First-principles data

compound & symmetry & theory & modulus of rigidity (Hill average) [GPa] & VRH Young's modulus [GPa] & elastic constant C$_{11}$ [GPa] & elastic constant C$_{12}$ [GPa] & elastic constant C$_{13}$ [GPa] & elastic constant C$_{33}$ [GPa] \\
\hline
trigonal YScAlN$_3$ & P3m1 & MACE-MPA-0 (machine-learned potential) & 115.6 & 288.3 & 349.7 & 124.3 & 83.35 & 428.6 \\
tetragonal B$_2$CoNi & P4/mmm & MACE-MPA-0 (machine-learned potential) & 133.0 & 355.7 & 531.9 & 274.7 & 281.4 & 536.6 \\